{"formula": "ordered Cd₀.₅Zn₀.₅Se", "sg": "#115", "case": "-2% isotropic strain within the (001) plane", "xc": "PBEsol", "remark": "doubtful", "total (electronic + ionic) dielectric constant": 11.8}
{"formula": "Ga₂SiTe", "sg": "#122", "case": "uniaxially strained by -2% along [001]", "xc": "r2SCAN", "remark": "doubtful", "total (electronic + ionic) dielectric constant": 14.6}